NiAl thermal ALD with alternating NiCl2 and Al(CH3)3 pulses, NiCl2 first, on Al-terminated NiAl(100), doses: 10 Pa for 2 s then 100 Pa for 10 s, with 5 s purges by a mean-field microkinetic model on r2SCAN+rVV10//rev-vdW-DF2 (worse than guessing on published processes) (remark: this model missed its lab check; growth may be false or begin too cold, as the functionals may put it too far downhill; growth from the precursor alone may be false; saturation is unsure, as dense layers rebuild the surface; growth, off the film's composition, with solid C favoured; the amount may depend on the film's assumed reach; the co-reactant alone keeps depositing its own metal; not yet steady) => net Al growth per cycle (400 °C) 30 atoms/nm², net Ni growth per cycle (400 °C) 14 atoms/nm²